DFT results

With HSE06 on r2SCAN geometries, we obtain for an O atom (bonded to 3 In and 1 Zn; 3.36 Å from the defect) at interstitial H (charge +1; as a hydroxyl; nearest metals Zn at 2.5 Å, Ga at 2.6 Å, In at 2.6 Å, In at 2.7 Å and In at 2.7 Å) in amorphous In-Ga-Zn-O (In:Ga:Zn = 2:3:1) (remark: such values missed their lab check; a learned potential made the glass) a ¹⁷O quadrupolar coupling constant C_Q of -2.70 MHz. With PBEsol ΔSCF on r2SCAN geometries, we obtain for the Be-Zr pair (Be_Al–Zr_Al) in AlN (charge 0, atom: N with 1 Be at 1.84 Å, 2 Al at 1.87 Å and 1 Zr at 2.01 Å, 1.8 Å from the defect) (remark: such values missed their lab check) a ΔBE(N 1s) vs. defect-free bulk of -0.36 eV. Calculations on an O atom (bonded to 1 H at 0.97 Å, 2 Zn at 1.96 to 2.05 Å and 1 Ga at 2.09 Å; bonded to the added H; 1.1 Å into the amorphous InGaZnO4 from the interface) at interstitial H (charge +1; 1.0 Å into the amorphous InGaZnO4 from the interface) in a stack of amorphous InGaZnO4 with an amorphous HfO2 overlayer with HSE06 ΔSCF (remark: atoms' shifts narrowly missed their lab check; one small model of the interface) yield an O 1s core-electron binding energy shift (ΔCEBE), zeroed at the interior average of the amorphous InGaZnO4 film without the defect of 1.91 eV. With LAK ΔSCF on r2SCAN geometries, we obtain for an O atom (neighbours Ga at 1.80 Å (which has 4 O), Ga at 1.92 Å (5 O), In at 2.10 Å (5 O); 2.4 Å from the defect) at an O vacancy holding one H (charge -1; as H on metal; the missing O was bonded to 1 In and 2 Ga; nearest metals Ga at 1.6 Å, In at 1.7 Å, Ga at 2.2 Å, Ga at 3.3 Å and In at 3.4 Å) in amorphous oxide of In and Ga in the atomic ratio 1:5 (remark: not checked against measurements; a learned potential made the glass; metals trap two of the electrons, and in HSE06 such forms are almost never as stable as charge +1; includes a lasting rearrangement of the glass; without the cell's charged background, about 0.2 eV higher per unit of positive charge) an O 1s XPS binding energy shift vs. the mean over O atoms in the defect-free film of -0.57 eV. With RPBE on r2SCAN geometries, we obtain for Re on Nb's site in amorphous Ni60Nb40 (mean over sites) (remark: not checked against measurements; a learned potential made the glass; only 2 sites gave a value) a substitutional formation energy referenced to bulk Re and bulk Nb of 0.45 eV. With r2SCAN+rVV10, we obtain for the etch step *TaF3 + *F → TaF4(g) (the Ta is an adatom, and takes F from the terrace) on Ta(110) with 0.8 F per nm² on its terrace (1.23 nm² cell) (remark: not checked against measurements; the open-shell product is less sure) a ΔE_des of the gaseous product of 3.90 eV. Calculations on an O atom (bonded to 2 In and 1 Zn; 2.38 Å from the defect) at an O vacancy (charge +2; the missing O was bonded to 1 Ga and 3 Zn; nearest metals Zn at 2.4 Å, Zn at 2.5 Å, Zn at 2.6 Å, Ga at 2.7 Å and In at 3.1 Å) in amorphous In-Ga-Zn-O (In:Ga:Zn = 3:2:1) with HSE06 on r2SCAN geometries (remark: such values missed their lab check; a learned potential made the glass) yield a ¹⁷O quadrupolar coupling constant C_Q of 5.47 MHz. Calculations on the reaction Zr(C2H5)2* + 2 F* → Zr vacancy + ZrF2(C2H5)2(g) at a top Zr atom (originally bonded to 6 F; already out on the surface, 6.4 Å from its lattice site) on fluorinated monoclinic ZrO2(-111), with 18.0 F per nm² (in a rebuilt form of the surface, 1.33 nm² cell) with ωB97M-V//r2SCAN+rVV10 (remark: not checked against measurements; the surface has many rebuilt forms, and lower ones may exist; the surface is metastable, as it has a lower form) yield a ΔE_des of the etch product of 2.61 eV. With r2SCAN+rVV10, we obtain for a bilayer of α-In2Se3-type Ga2Te3 (fourfold side up) on α-In2Se3-type Ga2Te3 (fourfold side down) sliding from AbBcA BcAaB to AbBcA CaBbC stacking (registry given bottom first, anions in caps) (remark: not checked against measurements) a magnitude of the electrostatic potential drop across a lone α-In2Se3-type Ga2Te3 layer on this lattice of 0.88 V. Calculations on monoclinic HfO2, space group P21/c, with Sr on 6.25% and W on 6.25% of cation sites (zero pressure, one Hf28Sr2W2O64 SQS) with GGA-PBEsol (remark: not checked against measurements) yield a computed E_g (counting any defect levels) of 2.42 eV. Calculations on an extra W atom in hydrogenated amorphous carbon (a-C:H) with 36% H (charge 0, mean over cells) with r2SCAN+rVV10 on r2SCAN geometries (remark: not checked against measurements; the glass is a bond-switching model; an electronic state is unsure; a lower path may be missing; the glass settles at the lowest site, which raises the barrier) yield a barrier to diffuse 10 Å from its lowest-energy site of 4.63 eV. Calculations on Ga2O3 with an amorphous structure (defects: none) with LAK ΔSCF on r2SCAN geometries (remark: such values missed their lab check; a learned potential made the glass) yield a change in the mean binding-energy difference O 1s minus Ga 2p relative to crystalline β-Ga2O3, mean over 8 quenched samples of -0.08 eV, a mean O 1s minus Ga 2p BE difference, change relative to crystalline β-Ga2O3 (min over 8 quenched samples) of -0.14 eV, a Δ(mean ΔBE O 1s − Ga 2p) vs crystalline β-Ga2O3, highest among 8 quenched samples of -0.04 eV and a 1σ scatter of the shift in mean BE(O 1s) − mean BE(Ga 2p) over 8 quenched structures of 0.03 eV. With r2SCAN ΔSCF on r2SCAN+rVV10 geometries, we obtain for a surface O atom (bonded to Si, and to Sb of the adsorbate; 0.4 Å below the adsorbate-free surface's top heavy atom) beside the adsorbed product of the step O-SbCl2* + H2O → O-SbCl(OH)* + HCl (earlier: SbCl3 binds at O-H and loses Cl as HCl) on α-cristobalite SiO2 (101) with silanol number α_OH = 4.9 nm⁻² (single silanols) (at a coverage of 0.61/nm²) (remark: its lab check passed, but had no case like this; the product may have lower forms; less sure, as electrons probably drifted into a level that the hole pulls down) an E_B(O 1s) (adsorbate-free surface E_vac = 0, calibrated to one experimental line) of 537.20 eV, an O 1s core-level shift with respect to the substrate line of -0.78 eV and a core-hole screening contribution to the O 1s BE shift relative to the substrate signal of -0.62 eV. With DFT-LDA, we obtain for α-In2Se3-type In2Se2Te QL, atomic order Se-In-Te-In-Se (bottom first) (in a form with sixfold metals and the middle anion off-centre, on its own relaxed lattice) (remark: not checked against measurements; rough, as the gap is nearly or fully closed; the gap closes away from the polar form, so it's sensitive to the k-mesh) a ΔE relative to the polar phase of -108.67 meV per 5-atom cell. Calculations on SiMe4 adsorbed on Ge(100)-(2×1), with one OH and one H on each dimer, and every OH on the same side of the row (coverage 0.78 × 10¹⁴ cm⁻², molecular state) with rev-vdW-DF2//r2SCAN+rVV10 (remark: not checked against measurements) yield a ΔE_ads (negative means binding) of -0.34 eV. With optB88-vdW on rev-vdW-DF2 geometries, we obtain for an ordered monolayer of the sulfonic acid C8H18O3S (R-SO3H → RSO3* + H*, R = octyl, H* on a surface anion) on clean rutile GeO2(110) (2.8 molecules/nm², 1 per cell) (remark: not checked against measurements; sensitive to the slab's thickness) an average reaction energy per adsorbate (uncoated surface and gas as reference, negative = favourable) of -3.26 eV. Calculations on an additional O atom in a-Ti60Ni40 (one cell, ground-state site, nearest neighbors Ti at 1.99, 2.07, 2.07, 2.11, 2.14 and 2.19 Å, without ZPE correction) with RPBE on rescaled r2SCAN geometries (remark: not checked against measurements; a learned potential made the glass) yield an energy change per atom on dissolving from triplet O2 gas into the most stable site of -5.02 eV. With r2SCAN ΔSCF on r2SCAN+rVV10 geometries, we obtain for a surface Hf atom (bonded to 7 O; 3.1 Å below the adsorbate-free surface's top heavy atom) beside intact adsorbed TiF4 on non-crystalline HfO2 carrying 6.7 OH per nm² of surface (at a coverage of 0.84/nm²) (remark: its lab check passed, but had no case like this; one small patch, and a learned potential made the glass; partly dissociated, with a bond stretched by over 18%; its calibration, in a metal, may not carry over; a bond of the surface opens; less sure for a transition metal in a compound) an E_B(Hf 4f7/2) (adsorbate-free surface E_vac = 0, calibrated to one experimental line) of 21.08 eV. With harmonic transition-state theory on rev-vdW-DF2, we obtain for chlorine loss from adsorbed Si2Cl6 (Si2Cl6* → SiCl2SiCl3* + Cl*) on the Mo/Si-terminated (110) slab of tetragonal MoSi2 (remark: this method missed its lab check on barriers; the barrier may be too low, as DFT didn't follow the whole path; it probably has a faster way to split) a 200 °C forward rate constant, log10(k/s⁻¹) of 11.8, a 300 °C forward rate constant, log10(k/s⁻¹) of 11.9, a 400 °C forward rate constant, log10(k/s⁻¹) of 12.0, a log10 of the reverse reaction rate per site in s⁻¹ at unit coverages and 300 °C of 3.6 and a log10 of the probability of reaction per surface impingement from the gas at 300 °C of 0.0. With harmonic transition-state theory on RPBE//rev-vdW-DF2, we obtain for the reaction Ni(CH2CHCH2)(Cp)* → Ni(CH2CHCH)(Cp)* + H* on Si-terminated NiSi2(111) precovered with 5.2 H per nm² (A = 1.15 nm²) (remark: may be too fast, as any rise to the separated fragments isn't counted) a 200 °C forward rate constant, log10(k/s⁻¹) of 2.3, a 300 °C forward rate constant, log10(k/s⁻¹) of 4.3, a 400 °C forward rate constant, log10(k/s⁻¹) of 5.6 and a decadic logarithm of the reactive sticking coefficient at 300 °C in the absence of blocking by the layer of -13.2. With r2SCAN ΔSCF on r2SCAN+rVV10 geometries, we obtain for a Cl atom (bonded to Mo) of intact adsorbed MoCl5 on bare Si(100), with buckled dimers (p(2×2)) (coverage 0.85 per nm²) (remark: its lab check passed, but had no case like this; may be in another magnetic state; at best metastable, as a reacted form is lower; less sure, as electrons probably drifted into a level that the hole pulls down) an E_B(Cl 2p3/2) (adsorbate-free surface E_vac = 0, calibrated to one experimental line) of 203.65 eV. With r²SCAN, we obtain for tetragonal NbAl3 (space group No. 139) (D0₂₂ type, tensile loading along [001] superimposed on 4 GPa hydrostatic pressure held fixed, remaining stresses relaxed, stress and strain referred to the pressurized reference state) (remark: not checked against measurements; in r2SCAN an instability sets in before the peak) a theoretical tensile strength, taken at the first true-stress peak of 37.1 GPa and an engineering strain at the peak of the tensile stress–strain curve of 25 %. With transition-state theory with Eckart tunneling on r2SCAN-D4//ωB97X-D3(BJ), we obtain for the ligand-exchange reaction Si(CH3)3(N(CH3)2) + SiCl(CH3)3 → SiCl(CH3)2(N(CH3)2) + Si(CH3)4 in the gas phase (remark: not checked against measurements) a log₁₀ of the second-order rate constant (cm³ molecule⁻¹ s⁻¹) in the infinite-pressure limit at 100 °C of -45.4, a log₁₀ of the second-order rate constant (cm³ molecule⁻¹ s⁻¹) in the infinite-pressure limit at 200 °C of -39.1, a log₁₀ of the second-order rate constant (cm³ molecule⁻¹ s⁻¹) in the infinite-pressure limit at 300 °C of -35.0 and a log₁₀ of the second-order rate constant (cm³ molecule⁻¹ s⁻¹) in the infinite-pressure limit at 400 °C of -32.2. With r²SCAN, we obtain for interstitial O in amorphous InGaZnO4 of low density (5.53 g/cm³) (mean over sites, Fermi level at the conduction band minimum, against ½O2) (remark: a learned potential made the glass; not checked against measurements, and a related check on crystals missed) a defect formation energy, q = -2 of -1.22 eV. Calculations on a free-standing 4-cation-layer (0001) slab of hexagonal P-3m1 La2O3 (2×2 slab with H2O adsorbed on both sides, 1 per 53 Å² on each, indexed to a 3.9 × 3.9 × 6.1 Å cell) with one-shot HSE06 on r2SCAN+rVV10 orbitals and geometries (remark: not checked against measurements; it may have no barrier to the lower form; only metastable) yield an energy relative to bulk hexagonal (P-3m1) phase and free H2O at 0 K of 197.4 meV per cation. Calculations on the Mg-S pair (Mg_B–S_N) in c-BN (charge 0, atom: Mg with 6 N at 1.79 to 2.44 Å, 1 S at 2.16 Å and 3 B at 2.16 Å, part of the defect) with PBEsol ΔSCF on r2SCAN geometries (remark: such values missed their lab check, which had only other elements; the frozen core may make Mg's shifts 10 to 20% too large) yield a Mg 2p XPS chemical shift vs. Mg on the B site (q = -1) of 1.21 eV. With rev-vdW-DF2, we obtain for the reaction Cu(CF3C(O)CC(CF3)O)* → Cu* + CF3C(O)CC(CF3)O* on Al/Cu-terminated θ-CuAl2(101) (remark: this method missed its lab check; an earlier saddle may be higher) an energy barrier for the surface reaction from the adsorbed initial state of 0.35 eV. Calculations on Cl impurity at the hcp-Ru Σ13(31-40)[0001] STGB (1 solute atom per 0.83 nm²) with r²SCAN (remark: only its sign was checked against measurements; the host has moments that may be an artifact) yield a Rice-Wang change in work of separation per solute atom, solute at its most stable site on either fracture surface (negative if embrittling) of -4.67 eV and a change in work of separation per unit area (solute at its most stable site on either fracture surface) of -0.90 J/m². With ωB97M-V/SMD//B3LYP-D4, we obtain for the aqueous oxidation of the Ge-Ge bond of Ge(OH)3-GeH3 (a cluster model of germanium) by peracetic acid with HF (3 further explicit waters, etchant at 1 mol/L, its parts already together, an alternative to the lowest path found, multistep oxidation) (remark: this method missed its lab check; probably too high, as this functional overestimates saddles with a long O-O bond; ωB97M-V's barriers for Ge and SiGe are far above those from measured etch rates) a Gibbs free energy barrier at 25 °C (largest rise from the reactants or any preceding minimum) of 106.4 kJ/mol. Calculations on P63mc ZnO containing 2.6×10²¹ cm⁻³ of P_Zn substitutional defects (6.25% of Zn sites) (neutral dopants in periodic images, cell of undoped host at r2SCAN, C_s, no SOC) with HSE06 on r2SCAN geometries (remark: this method missed its lab check) yield an electron optical effective mass of 0.601 m₀ and a Drude plasma frequency of 2.46 eV. With HSE06 on r2SCAN geometries, we obtain for a Ga atom (bonded to 4 O at 1.83 to 1.89 Å) (the higher in coupling of 2 such) in amorphous oxide of Ga and Zn in the atomic ratio 2:1 (undefected host, quenched structure no. 6) (remark: such values missed their lab check; a learned potential made the glass) a ⁷¹Ga quadrupole coupling constant (C_Q) of 12.4 MHz. With r2SCAN with HSE06 band edges, we obtain for a W substitutional on Sc in C-type Sc2O3 (site 8a, first shell 6 × O at 2.12 Å on average, in the dopant's best-case growth limit, with W at 0 eV and Sc at -4.76 eV versus their elemental reference phases) (remark: the defect may not keep this charge in a larger cell; not checked against measurements) a defect formation energy at the valence band maximum (q = -3) of 18.30 eV.